{"formula": "SbVSe4", "sg": "P-6m2, #187", "case": "-1% equibiaxial strain in (0001)", "xc": "DFT (LDA)", "total magnetic moment per atom [μB/atom]": 0.1}
{"formula": "1T-titanium disulfide", "case": "+2% equibiaxial strain in (0001)", "xc": "DFT (r2SCAN)", "calculated direct band gap [eV]": 0.630}
{"formula": "ordered Cd0.5Hg0.5S", "sg": "P3m1, #156", "xc": "PW91", "calculated direct band gap [eV]": 0.257}
{"formula": "TiGeO4", "sg": "F-43m", "xc": "DFT (r2SCAN)", "remark": "doubtful", "CBM effective mass [m_0]": 6.21}